| formula | symmetry | system | method | remark | result |
|---|---|---|---|---|---|
| Ca2Pd2Si | Immm | on the lattice of La2Pd2Si | DFT-HSE06 | doubtful | DOS near E$_F$ (about ±0.2 eV) 0.416 states/eV per atom |
| ordered Ge$_{0.25}$Si$_{0.75}$ | Cc | uniaxial strain ∥ [100]: +3% | DFT (LDA) | - | DOS near E$_F$ (about ±0.2 eV) 0.136 states/eV per atom |
| CaPdCu$_4$ | F-43m | in the unit cell of CaPdAg$_4$ | DFT-HSE06 | - | DOS near E$_F$ (about ±0.2 eV) 0.301 states/eV per atom |
| Pt2CuZn | Cmmm | - | DFT (LDA) | - | DOS near E$_F$ (about ±0.2 eV) 0.389 states/eV per atom; mean magnitude of the group velocity on the Fermi surface 6.618 10⁵ m/s |